Calculated properties

crystal & space group & system & theory & DOS near E$_{F}$ (about ±0.2 eV) [states/eV per atom] \\
\hline
Zr$_{4}$MoN$_{4}$ & I4/m & - & vdW-DF3-opt2 & 0.238 \\
Ba2Ga3Al4Ge & P-4m2 & +4.5% biaxial strain in the (001) plane & vdW-DF-cx & 0.326 \\